Q: What does MACE-MPA-0 (machine-learned potential) give for a (100)-oriented surface of strontium selenate (SrSeO4) (Cmcm, #63) (11.2 Å thick)?
A: The surface energy is 0.32 J m⁻².

Q: What does r2SCAN+rVV10 give for a (10-10)-oriented surface of CaMgSc2Zn4 (R-3m, #166) (6.8 Å thick)?
A: The calculated energy band gap is 0.00 eV.

Q: What does r2SCAN+SOC give for CaRhAl11 (P-1)?
A: The mean density of states in a window of roughly ±0.4 eV centred on E_F is 0.347 states/eV per atom.

Task: estimate the r²SCAN result for a (110)-oriented surface of Ti4AlSb (C2/m, #12) (6.8 Å thick).
Answer: workfunction 3.47 eV

Q: What does HISS give for a (100)-oriented surface of MnFe3PtNi3 (Imm2, #44) (8.9 Å thick) (remark: doubtful: it includes the strain energy of another functional's geometry)?
A: The surface energy is 1.45 J m⁻².

Task: estimate the r²SCAN result for a neutral Te-on-Br antisite in Tl5Te2Br (I4/mcm) (32-atom cell, from the pure elements).
Answer: defect formation energy 1.63 eV

Task: estimate the HSE result for KBaSb (F-43m, #216).
Answer: calculated energy band gap 1.78 eV

Q: What does vdW-DF give for a neutral Zr_Nb center in HfZrNb2S8 (C2/m, #12) (relative to the pure elements, supercell of 24 atoms) (remark: doubtful: it includes the strain energy of another functional's geometry)?
A: The defect formation energy is -1.52 eV.

Q: What does HSE12s give for a Ce_Ti center in anti-rutile dititanium nitride (x_Ce = 12.5%)?
A: The mean density of states in a window of roughly ±0.4 eV centred on E_F is 0.456 states/eV per atom.

Task: estimate the MACE-MPA-0 (machine-learned potential) result for NbRh5In4 (P4/mmm, #123).
Answer: C44 73.23 GPa, Voigt-Reuss-Hill Poisson ratio ν_VRH 0.350, polycrystalline P-wave velocity 4.518 km/s, transverse wave speed c_T in a polycrystalline solid 2.172 km/s and Debye temperature from elastic wave velocities 283.5 K

Task: estimate the r2SCAN+rVV10 result for a Pb_In center (site 1 of 8) in In4P3Sb (P1, #1) (1 of 16 replaced) (remark: doubtful: the moment doesn't fit the electron count, so bands are partly filled on this k-mesh).
Answer: net spin magnetic moment per cell 0.665 μB and highest spin magnetic moment among all atomic sites 0.113 μB

Task: estimate the HSE06+D3(BJ) result for NbSn2S6 (C2/m).
Answer: volume 20.9 Å³ per atom